Si, Oᵢ-Cᵢ pair, charge +1, spin 1/2, about Cs symmetry, nucleus: Si with 4 Si at 2.33 to 2.36 Å, 3.16 Å from the atom with the most spin, mean of 2 alike
functional: HSE06
remark: sensitive to the k-mesh; the isotropic part lacks core polarization
²⁹Si A-tensor principal component of least magnitude: -26.2 MHz
middle principal silicon-29 HFC value by magnitude: -27.2 MHz
largest-magnitude principal component of A(²⁹Si): -42.4 MHz